| formula | case | theory | remark | cation effective charge over the full polar displacement [e] |
|---|---|---|---|---|
| 1L PbSnSeTe (SnS-type, top Sn/Se, bottom Pb/Te) | after relaxation of an initially polar structure | r²SCAN+rVV10 | not checked against measurements; another form is lower than the polar one | 4.7 |